HSE06 run on PdZnF6 (R-3, rhombohedral) finished: calculated band gap = 3.92 eV
r²SCAN+rVV10 run on BiInAu3 (Pm, monoclinic), (001) face finished: surface energy = 0.38 J/m²